Computed values

| formula | space group | case | method | result | measured |
|---|---|---|---|---|---|
| Ir2NbVO8 | Pmmm | N substituting for O (next to 1 Ir and 2 Nb), 1 in 16 | AM05 | density of states within about 0.4 eV of the Fermi level 0.520 states/eV per atom; net spin moment of the cell 0.000 μB; largest spin moment on one atom 0.001 μB | - |
| MoTiC2 | P-6m2 | (11-20) surface plane, 3.6 Å film | r2SCAN | density of states within about 0.2 eV of the Fermi level 0.615 states/eV per atom | - |
| Al3PAsSb | P3m1 | neutral Al-site vacancy (V_Al) (next to 3 As and 1 Sb), 24-atom cell | PBEsol | mean outward shift of the defect site's first shell of neighbours -0.278 Å; largest shift of a host atom 0.540 Å | - |
| 4H-Cu | - | (10-10) surface plane, 4.5 Å film | PBE | surface energy 1.33 J/m2 | Cu (Fm-3m): mean surface energy = 1.725 J/m² (crystal-vapor) |
| PaPt3 | P63/mmc | (0001) surface, 10.1 Å film | r2SCAN | mean distance to the nearest neighbour 2.850 Å; distance between the film's outermost nuclei 7.489 Å; shortest distance between two atoms 2.847 Å | - |
| Ta2NbGe6 | C222 | - | PET-OMAD-S (machine-learned potential) | volume 15.8 Å³/atom | - |
| HfTa2C3 | P-3m1 | neutral Ta-on-Hf antisite, 24-atom cell | r2SCAN | density of states within about 0.4 eV of the Fermi level 0.286 states/eV per atom | - |
| NiFe | R-3m | (10-10) surface plane, 5.0 Å film | PBEsol | spin polarisation near the Fermi level -67.29 %; largest spin moment on one atom 2.881 μB | - |
| Sb2STe2 | R3m | - | LDA | hole mass (harmonic mean over directions) 0.249 m_e | - |
| ordered ZnSn0.5Ge0.5O3 | R3 | neutral Sn-site vacancy (V_Sn), 40-atom cell, from the pure elements | PET-OMat-S (machine-learned potential) | formation energy 8.65 eV | - |
| zinc-blende GaBi | - | (110) surface plane, 4.6 Å film | WC | electron affinity 3.56 eV | - |
| TaNbAsP | Imm2 | - | PBEsol | bulk modulus 197 GPa | - |